Calculated properties

capture of a free electron by vapor-phase Cr(CO)4(NH3) with dissociation to Cr(CO)4⁻ + NH3
functional: ωB97M-V//ωB97X-D3(BJ)
remark: not checked against measurements
thermochemical threshold E_th(0 K): -0.23 eV

single tin adatom at a close-packed step of Mo(110)
functional: RPBE
relative energy of the lower-edge step site (terrace = 0): -0.591 eV

molybdenum disilicide (space group I4/mmm, tetragonal), Cr-for-Si substitution (Cr_{Si})
functional: r²SCAN
remark: not checked against measurements; may not be converged with the cell's size
defect formation energy of dissolved Cr, chemical potentials fixed by bulk Cr and bulk Si: 2.27 eV

niobium disilicide (space group P6222, hexagonal), C40 structure, uniaxial tension along [0001], all other stress components relaxed
functional: r²SCAN
remark: not checked against measurements; in r2SCAN an instability sets in before the peak
ε_eng at peak tensile stress: 20 %

4H-silicon carbide, O–S complex (O_{C}–S_{C}), 4H polytype, q = +1, S = 1/2, C(h)–C(h) sites, near-C1 symmetry
functional: HSE06
remark: probably depends on the cell's size; sensitive to the k-mesh
total spin population on the C atoms: 0.23 electrons
total spin population on the O atoms: 0.03 electrons
total spin population on the S atoms: 0.03 electrons
total spin population on the Si atoms: 0.72 electrons

interstitial nitrogen in the Σ5 (210)[001] symmetrical tilt grain boundary of face-centred cubic Cu, 30-site bicrystal (narrowest width 3.6 Å, GBs 12 Å apart) with one N per 0.14 nm² of GB, stretched normal to the GB plane at 0 K with the lateral cell vectors frozen
functional: PBEsol
remark: not checked against measurements
last normal stress before it first gives way: 12.4 GPa

WO2Cl2* → WO2Cl* + Cl* on Si-terminated tetragonal WSi2(112) with 14.5 preadsorbed Si atoms/nm², slab area 1.24 × 10⁻¹⁴ cm² per cell
functional: r2SCAN+rVV10//rev-vdW-DF2
remark: the same calculation in rev-vdW-DF2 missed its lab check on clean surfaces' barriers; the surface itself rearranges; the search may have missed a lower arrangement of the layer
activation barrier relative to the adsorbed reactant: 0.14 eV

non-crystalline Ga-Zn oxide of metal composition Ga:Zn = 2:1, O atom (bonded to 2 Ga and 1 Zn at 1.84 to 1.94 Å), quenched sample no. 3, free of defects
functional: LAK on r2SCAN geometries
remark: such values missed their lab check; a learned potential made the glass
¹⁷O quadrupole coupling constant (C_Q): 5.80 MHz

amorphous indium gallium zinc oxide with an atomic ratio of In:Ga:Zn = 1:3:2, O atom (bonded to 2 Ga and 1 Zn; 3.19 Å from the defect) at an O vacancy (charge 0; the missing O was bonded to 1 In and 2 Ga; nearest metals Ga at 1.8 Å, In at 1.8 Å, Ga at 2.8 Å, Ga at 3.3 Å and Zn at 3.3 Å)
functional: LAK on r2SCAN geometries
remark: such values missed their lab check; a learned potential made the glass; the sign means little, as η is near 1
¹⁷O quadrupole coupling constant (C_Q): -3.46 MHz

exit-channel complex of the gas-phase protolysis RhF6 + HN(CH3)2 ⟶ Rh(N(CH3)2)F5 + HF, spin-3/2 state
functional: PBE0-D3(BJ)//ωB97X-D3(BJ)
remark: not checked against measurements
relative enthalpy at 298 K (vs. separated reactants): -285.5 kJ mol⁻¹

O interstitial at SiO2/polar Al0.25Ga0.75N interfaces, 2.4 Å into the Al0.25Ga0.75N from interface 2, the N face, (000-1), of Al0.25Ga0.75N against SiO2, bonded to 2 Al + 2 Ga at charge +2, bonded to 2 Al + 1 Ga at charge -2
functional: r²SCAN
remark: one site in one model; a metastable level in HSE06; the same calculation in HSE06 missed its lab check
0/-1 CTL relative to the Al0.25Ga0.75N VBM: 2.19 eV

B3 aluminum phosphide, Ag-for-Al substitution (Ag_{Al})
functional: r2SCAN with HSE06 band edges + a polaron self-interaction correction
remark: less sure for a partly filled d or f shell; may be too deep
charge-state transition level (1−/2−) referenced to the VBM: 1.62 eV
charge-state transition level (1−/2−) under the CBM: 0.66 eV

F- and NH-containing amorphous Si3N4 after atomic rearrangement, one impact of a neutral 25 eV H atom, perpendicular incidence, path 1.77 Å from H lying 0.7 Å above the top and 1.30 Å from N lying at the top itself, slab temperature 0 K, depths referenced to the highest host atom, positive downward
functional: r2SCAN molecular dynamics
remark: one trajectory, not a mean; a learned potential made the glass
distance between the projectile and the closest atom at time 0.1 fs: 2.83 angstrom
distance between the projectile and the closest atom at time 1 fs: 2.37 angstrom
distance between the projectile and the closest atom at time 2 fs: 2.01 angstrom
distance between the projectile and the closest atom at time 2.9 fs: 1.62 angstrom
distance between the projectile and the closest atom at time 3.8 fs: 1.36 angstrom
distance between the projectile and the closest atom at time 4.8 fs: 1.18 angstrom

perovskite BaZrO3:Al,Ta (1 Al_Zr + 1 Ta_Zr per 8 f.u.), lowest arrangement found, stress-free, space group Pm-3m
functional: PBEsol
remark: not checked against measurements; its symmetry isn't settled
lowest Γ-point optical phonon frequency (40-atom cell, no LO-TO splitting): 24 cm⁻¹
highest optical phonon frequency at q = 0 (40-atom cell, no non-analytical correction): 826 cm⁻¹

Al(CH3)3 adsorbed on the Al-terminated Al3Ta(110) surface precovered with 17.2 Al atoms/nm², slab area 1.4 × 10⁻¹⁴ cm² per cell
functional: rev-vdW-DF2
remark: this method missed its lab check on clean surfaces
chemisorption or physisorption energy (negative if bound): -0.71 eV

bare MgO(100), etch step SF4(g) → F (on 1 Mg) + SF3 (on 2 Mg and 1 O), with the surface's Mg-O parted (SF4 breaking its S-F bond), 1.41 nm² cell
functional: r2SCAN+rVV10
remark: the path starts from an adduct; the saddle covers only a later part of the step
change in zero-point energy from the adsorbed reactant to the transition state: 0.00 eV